LDA predicts that a (111) slab of fcc gold (14.2 Å thick) (remark: doubtful: it includes the strain energy of another functional's geometry) has a surface energy of 1.21 J/m². Experiment gives Au (Fm-3m) a mean surface energy of 1.4 J/m² (solid-vapor).
r2SCAN+rVV10 predicts that a (11-20) slab of trigonal In$_3$GaN$_3$As in No. 156 (7.1 Å thick) (remark: doubtful: it includes the strain energy of another functional's geometry) has a surface energy of 0.72 J/m².
PET-OMat-S (machine-learned potential) gives a (100) slab of orthorhombic Ag$_2$CuSn in No. 31 (7.1 Å thick) a surface energy of 0.64 J/m².
PET-OMat-S (machine-learned potential) predicts that a (001) slab of rutile vanadium dioxide in No. 136 (4.1 Å thick) has a surface energy of 1.67 J/m².
PBE gives a (110) slab of bcc molybdenum (15.4 Å thick) (remark: doubtful: it includes the strain energy of another functional's geometry) a surface energy of 2.99 J/m². Experiment gives Mo (bcc, Im-3m) a mean surface energy of 2.2 J/m².
CHGNet 0.3.0 (machine-learned potential) gives a (100) slab of tetragonal SnGeO$_4$ in No. 113 (9.2 Å thick) a surface energy of 0.75 J/m².
PET-MAD-S 1.6 (machine-learned potential) predicts that a (10-10) slab of hexagonal W$_2$AlN in No. 194 (12.3 Å thick) has a surface energy of 2.88 J/m².
PBE gives a (11-20) slab of trigonal HfSiC$_2$ in No. 156 (6.6 Å thick) (remark: doubtful: it includes the strain energy of another functional's geometry) a surface energy of 1.65 J/m².
PBE gives a (001) slab of orthorhombic zirconium disilicide in No. 70 (6.7 Å thick) (remark: doubtful: it includes the strain energy of another functional's geometry) a surface energy of 1.70 J/m².
PBE gives a (11-20) slab of hexagonal chromium mononitride in No. 187 (5.3 Å thick) (remark: doubtful: it includes the strain energy of another functional's geometry) a surface energy of 2.51 J/m².
RPBE predicts that a (110) slab of monoclinic Cr$_3$Se$_4$ (10.5 Å thick) (remark: doubtful: it includes the strain energy of another functional's geometry) has a surface energy of 0.45 J/m².
SevenNet-0 (machine-learned potential) predicts that the (010) surface of Fe3CoNi2 in C2/m (7.2 Å film) has a surface energy of 1.98 J/m².
r2SCAN gives a (100) slab of stishovite (silicon dioxide) in No. 136 (10.6 Å thick) (remark: doubtful: it includes the strain energy of another functional's geometry) a surface energy of 1.38 J/m². Measurements on SiO2 (phase not stated) find a mean surface energy of 0.307 J/m² (silica).
PET-OMAD-S (machine-learned potential) predicts that a (001) slab of arsenopyrite-type RuSbS (11.5 Å thick) has a surface energy of 1.12 J/m².
LDA predicts that the (100) surface of MnP-type NiSi in Pnma (10.3 Å film) (remark: doubtful: it includes the strain energy of another functional's geometry) has a surface energy of 2.57 J/m².
PET-OMat-S (machine-learned potential) predicts that a (100) slab of tetragonal LAO in No. 140 (10.8 Å thick) has a surface energy of 1.15 J/m².
r2SCAN+D3(BJ) gives a (10-10) slab of trigonal Mg$_2$SnS$_3$ in No. 164 (9.8 Å thick) a surface energy of 0.87 J/m².
LDA gives a (010) slab of orthorhombic FeCoNi in No. 44 (7.0 Å thick) a surface energy of 3.05 J/m².
PET-MAD-S 1.6 (machine-learned potential) gives a (11-20) slab of rhombohedral PdPtTe$_2$ in No. 160 (8.0 Å thick) a surface energy of 0.67 J/m².
r2SCAN gives a (010) slab of monoclinic B$_2$NAs in No. 12 (5.3 Å thick) (remark: doubtful: it includes the strain energy of another functional's geometry) a surface energy of 0.73 J/m².
LDA gives a (001) slab of cubic zirconium oxysulfide (11.5 Å thick) (remark: doubtful: it includes the strain energy of another functional's geometry) a surface energy of 1.61 J/m².
r2SCAN predicts that a (100) slab of tetragonal BaAl$_4$ in No. 139 (9.1 Å thick) (remark: doubtful: it includes the strain energy of another functional's geometry) has a surface energy of 0.84 J/m².
PBEsol gives a (110) slab of rutile germania in No. 136 (9.4 Å thick) a surface energy of 1.12 J/m².
PBEsol gives the (10-10) surface of Zr2AlN in P63/mmc (8.5 Å film) (remark: doubtful: it includes the strain energy of another functional's geometry) a surface energy of 2.46 J/m².
PET-OMat-S (machine-learned potential) gives a (111) slab of NaTl-type LiZn (14.2 Å thick) a surface energy of 0.64 J/m².
PBEsol predicts that a (010) slab of orthorhombic FeNiB$_2$ in No. 31 (15.3 Å thick) (remark: doubtful) has a surface energy of 2.84 J/m².
SCAN gives a (11-20) slab of rhombohedral Sc$_3$AlN$_4$ in No. 166 (7.8 Å thick) (remark: doubtful: it includes the strain energy of another functional's geometry) a surface energy of 2.96 J/m².
WC gives the (001) surface of bcc Fe in Im-3m (8.4 Å film) (remark: doubtful: it includes the strain energy of another functional's geometry) a surface energy of 3.07 J/m². When Fe (δ, Im-3m) is measured, the mean surface energy is 2.08 J/m² (at the melting point).
LDA gives a (100) slab of orthorhombic IrPtGe$_2$ in No. 31 (7.3 Å thick) a surface energy of 1.89 J/m².
PBE predicts that a (11-20) slab of trigonal PtSTe in No. 156 (3.8 Å thick) has a surface energy of 0.36 J/m².
revPBE+D3(BJ) predicts that a (100) slab of monoclinic magnesium metasilicate in No. 12 (20.7 Å thick) (remark: doubtful: it includes the strain energy of another functional's geometry) has a surface energy of 1.61 J/m².
rigid-ion Morse (force field) predicts that the (010) surface of monoclinic ZrO2 in P21/c (7.8 Å film) has a surface energy of 3.83 J/m². As measured, ZrO2 (monoclinic, P21/c) has a mean surface energy of 2.9 J/m² (surface enthalpy, hydrated surface, averaged over facets, calorimetry on nanoparticles).